Calculations on cubic antiperovskite AsMg₃N with PBEsol yield a wavenumber of the lowest-lying optical phonon at the Brillouin zone centre (negative if imaginary) of 140.4 1/cm.

Calculations on tetragonal Au₂MgZn (space group P4/mmm, #123) with LDA yield a wavenumber of the lowest-lying optical phonon at the Brillouin zone centre (negative if imaginary) of 69.01 1/cm.

Calculations on MgCd4S5 (space group R3m) (-1.2% biaxial strain in the (11-20) plane) with HSE06 yield a wavenumber of the lowest-lying optical phonon at the Brillouin zone centre (negative if imaginary) of 30.79 1/cm.

Calculations on orthorhombic Hf₂PdSi₂ (space group Immm, #71) (under an applied pressure of 3 GPa) with PET-OMat-S (machine-learned potential) yield a wavenumber of the lowest-lying optical phonon at the Brillouin zone centre (negative if imaginary) of 94.32 1/cm.

With r²SCAN, we obtain for SrZn2GaSi (space group I4mm) (+2.4% uniaxial strain along [100]) a wavenumber of the lowest-lying optical phonon at the Brillouin zone centre (negative if imaginary) of 73.64 1/cm.

Calculations on monoclinic Ca₂GaIn₃Te₈ (space group Pm, #6) (+3.6% biaxial strain parallel to (010), zero out-of-plane strain) with PBEsol yield a wavenumber of the lowest-lying optical phonon at the Brillouin zone centre (negative if imaginary) of 18.00 1/cm.

Calculations on Sn3Si2Ge (space group Imm2) (-0.5% biaxial strain in the (001) plane) with GFN1-xTB (tight binding) yield a wavenumber of the lowest-lying optical phonon at the Brillouin zone centre (negative if imaginary) of 23.01 1/cm.

With PBEsol, we obtain for rhombohedral CdHg₆Te₇ (space group R3m, #160) a wavenumber of the lowest-lying optical phonon at the Brillouin zone centre (negative if imaginary) of 13.32 1/cm.